First-principles data

DD-PBE0 on HSE06 geometries predicts that the (Sc_Mg + Sc_Mg) complex in magnesia (charge +1, spin 1/2, about D2h symmetry) has a total spin population on the Mg atoms of 0.04 electrons, a total spin population on the O atoms of 0.18 electrons and a total spin population on the Sc atoms of 0.79 electrons.
DFT-r2SCAN gives Mg on Si's site next to interstitial H in β-Si3N4 (P63/m) (in its lowest form at each charge) (remark: the supercell may bias an open shell's anisotropy; not checked against measurements) a lowest principal value of the force dipole tensor at defect charge q = 0 (positive when it dilates the crystal) of 12.8 eV, an intermediate eigenvalue of the elastic dipole tensor in charge state 0 (positive for lattice expansion) of 15.0 eV and a largest principal value of the elastic dipole tensor in charge state 0 (positive for lattice expansion) of 23.1 eV.
LAK on r2SCAN geometries predicts that an O atom (bonded to 3 In at 2.05 to 2.07 Å) in amorphous 3:1:1 indium-gallium-zinc oxide (defect-free, quenched sample 5) (remark: such values missed their lab check; a learned potential made the glass) has a ¹⁷O quadrupolar coupling constant C_Q of 5.01 MHz.
rev-vdW-DF2 predicts that the elementary step CH3CH2OH(ad) → CH3CH2O(ad) + H(ad) on acac-modified Mo(110) (ligand density 2.3 nm⁻²) (1.75 nm² cell, acac: acetylacetonate) (remark: this method missed its lab check on clean surfaces' barriers; the layer has a lower arrangement that the search missed; the barrier may be too high, as the path starts above the reactants' lowest state; the clean surface's cell may differ in width) has a coverage-induced shift of the transition-state energy from its clean-surface value, both relative to the gas phase of 0.39 eV.
RPBE//rev-vdW-DF2 gives Ru(cymene)(chd) adsorbed on Ru(10-15) precovered with 11.8 H per nm² (1.69 nm² cell, chd: 1,3-cyclohexadiene, cymene: p-cymene) (remark: the same calculation in rev-vdW-DF2 missed its lab check on clean surfaces; an adsorbate's ring lies on the surface, and has nearly left its metal; an adsorbed state may be short-lived; it may split as it lands) a ΔE_ads (negative for stable adsorption) of 0.48 eV and a change in adsorption energy relative to the clean surface (positive = weaker binding) of 2.53 eV.
HSE06-D3(BJ)//r2SCAN+rVV10 predicts that the reaction Sn-O-H* + GaMe3 → Sn-O-GaMe2* + CH4 (next cycle's ligand exchange; following O-H* + SnCl4 → O-SnCl3* + HCl and then O-SnCl3* + H2O → O-SnCl2(OH)* + HCl and then O-SnCl2(OH)* + H2O → O-SnCl(OH)2* + HCl and then O-SnCl(OH)2* + H2O → O-Sn(OH)3* + HCl; the grafted Sn is bonded to one O and one OH of the surface) on α-cristobalite SiO2(101) with 4.9 single silanols per nm² (1.63 nm² cell) (remark: r2SCAN+rVV10 missed its lab check on barriers; the starting surface has a lower form) has an E(TS) − E(adsorbed reactants) of 0.82 eV, a ΔETS (vs. separated reactants) of -0.11 eV, an Ea,rev (from adsorbed products) of 1.65 eV and an effective barrier with desorption included (largest climb from any state to a later one along the reaction path) of 0.82 eV.
DFT-r2SCAN predicts that Be and Ti co-doped wurtzite AlN (8.33% and 8.33% of cation sites, respectively) (stress-free, one quasi-random Al40Be4Ti4N48 cell, lowest unconstrained path found for polarization reversal in 48 formula units) (remark: not checked against measurements) has a ferroelectric switching barrier of 71.7 meV per formula unit.
DFT-r2SCAN gives a single Mo atom inserted into an amorphous SiCN:H network with 21 at.% H (charge +4, mean over cells' lowest sites) (remark: the glass is a bond-switching model; the guest binds to a flaw of the glass in some cells) a QTAIM charge of Mo of 1.69 e and a net spin moment of 1 μB.
RPBE on rescaled r2SCAN geometries predicts that a free-standing 1.31 nm thick (0001) film of TaSi2 (P6222) (6 atomic layers) has a g(EF), electronic density of states per atom at the Fermi level of 0.765 states/(eV atom).
LC-ωPBE-D3(BJ)/SMD//B3LYP-D4 predicts that the breaking of the Si–N bond by an aqueous H2F3⁻ ion in a Si(OSiH3)3-NHSiH3 cluster representing silicon oxynitride (3 further explicit waters, etchant at 1 mol/L, associative path) (remark: this method missed its lab check; the change with temperature is unreliable; ωB97M-V's Si-N barriers are far below those from measured etch rates) has a decadic logarithm of the Eyring–Polanyi rate per bond in s⁻¹ at 80 °C with etchant at 1 mol dm⁻³ of 2.3.
HSE06 (relaxed in HSE06) + transition-state theory with r2SCAN prefactors predicts that interstitial H in amorphous In-Al-Zn oxide (In:Al:Zn = 3:1:2) (mean over sites) (remark: a learned potential made the glass; not checked against measurements; in r2SCAN it would probably ionise first at some sites) has a log10(rate/s⁻¹) at T = 100 °C, metal-bound H hopping to another metal by the lowest-barrier path, charge -1 of 2.9, a log10(rate/s⁻¹) at T = 250 °C, metal-bound H hopping to another metal by the lowest-barrier path, charge -1 of 5.7 and a log10(rate/s⁻¹) at T = 400 °C, metal-bound H hopping to another metal by the lowest-barrier path, charge -1 of 7.3.
DFT (LDA) gives cation-codoped polar orthorhombic Hf0.5Zr0.5O2 containing Ba (3.12% of cation sites) and W (3.12% of cation sites) (stress-free, one quasi-random Hf15Zr15BaWO64 cell, uniform polarization reversal through the tetragonal structure) (remark: the same calculation in r2SCAN+rVV10 missed its lab check; the tetragonal structure is no minimum here, so the path may pass by others; real films switch at far lower fields) an Ec,int from the path's maximum slope, forward direction of 11.7 MV/cm and an Ec,int from the path's maximum slope, backward direction of 11.0 MV/cm.